With LAK on r2SCAN geometries, we obtain for a Zn atom (bonded to 5 O; 3.99 Å from the defect) at an O vacancy holding one H (charge +1; as H on metal; the missing O was bonded to 2 In and 2 Zn; nearest metals Zn at 1.8 Å, In at 2.2 Å, In at 2.2 Å, Zn at 2.9 Å and Zn at 3.5 Å) in a-In–Ga–Zn–O with cation ratio In:Ga:Zn = 5:1:3 (remark: such values missed their lab check; a learned potential made the glass) a C_Q (e²qQ/h) of ⁶⁷Zn of -15.9 MHz.
Calculations on a Zn atom (bonded to 4 O; 3.07 Å from the defect) at an O vacancy holding one H (charge -1; as H on metal; the missing O was bonded to 1 In, 1 Ga and 1 Zn; nearest metals Ga at 1.7 Å, In at 2.2 Å, Zn at 2.4 Å, Zn at 3.1 Å and Zn at 3.2 Å) in amorphous In-Ga-Zn oxide (In:Ga:Zn = 1:1:2) with LAK on r2SCAN geometries (remark: such values missed their lab check; a learned potential made the glass; it may ionize in a larger cell; metals trap two of the electrons, and in HSE06 such forms are almost never as stable as charge +1) yield a C_Q (e²qQ/h) of ⁶⁷Zn of -28.5 MHz.
With r2SCAN, we obtain for a Zn atom (bonded to 4 O at 2.01 to 2.06 Å) in a-InZnO (In:Zn = 1:3) (melt-quench model no. 5, without defects) (remark: such values missed their lab check; a learned potential made the glass) a C_Q (e²qQ/h) of ⁶⁷Zn of 17.1 MHz and an asymmetry parameter of the nuclear quadrupole interaction of 0.22.
With HSE06 on r2SCAN geometries, we obtain for a Zn atom (bonded to 4 O and 1 H; to 4 O without the defect; 1.95 Å from the defect) at an O vacancy with one H 2.6 Å away (charge -1; as H on metal; the missing O was bonded to 1 Ga and 2 Zn; the metals nearest to the vacant site are Zn at 1.4 Å, Zn at 1.5 Å, Zn at 1.8 Å, Ga at 2.5 Å and Zn at 2.9 Å) in a-GaZnO (Ga:Zn = 1:5) (remark: such values missed their lab check; a learned potential made the glass; it may ionize in a larger cell; metals trap two of the electrons, and in HSE06 such forms are almost never as stable as charge +1) a C_Q (e²qQ/h) of ⁶⁷Zn of 16.1 MHz.
Calculations on a Zn atom (bonded to 4 O at 1.93 to 2.02 Å) in a-InZnO (In:Zn = 1:2) (melt-quench model no. 4, without defects) with r2SCAN (remark: such values missed their lab check; a learned potential made the glass) yield a C_Q (e²qQ/h) of ⁶⁷Zn of 13.6 MHz and an asymmetry parameter of the nuclear quadrupole interaction of 0.47.
With LAK on r2SCAN geometries, we obtain for a Zn atom (bonded to 4 O; 2.48 Å from the defect) at interstitial H (charge +1; as a hydroxyl; nearest metals Ga at 2.4 Å, Zn at 2.5 Å, Ga at 3.1 Å, Ga at 3.2 Å and Ga at 3.3 Å) in a-In–Ga–Zn–O with cation ratio In:Ga:Zn = 1:4:1 (remark: such values missed their lab check; a learned potential made the glass; includes a lasting rearrangement of the glass) a C_Q (e²qQ/h) of ⁶⁷Zn of -20.7 MHz.
With r2SCAN, we obtain for a Zn atom (bonded to 4 O at 1.90 to 2.06 Å) in a-In–Ga–Zn–O with cation ratio In:Ga:Zn = 1:1:4 (melt-quench model no. 5, without defects) (remark: such values missed their lab check; a learned potential made the glass) a C_Q (e²qQ/h) of ⁶⁷Zn of -20.5 MHz and an asymmetry parameter of the nuclear quadrupole interaction of 0.44.
Calculations on a Zn atom (bonded to 3 O; to 4 O without the defect; 3.69 Å from the defect) at an O vacancy holding one H (charge -1; as H on metal; the missing O was bonded to 2 Ga and 1 Zn; nearest metals Zn at 1.8 Å, Ga at 1.8 Å, Ga at 2.4 Å, Ga at 3.0 Å and Ga at 3.2 Å) in a-GaZnO (Ga:Zn = 2:1) with r2SCAN (remark: such values missed their lab check; a learned potential made the glass; it may ionize in a larger cell; metals trap two of the electrons) yield a C_Q (e²qQ/h) of ⁶⁷Zn of 36.4 MHz and an asymmetry parameter of the nuclear quadrupole interaction of 0.54.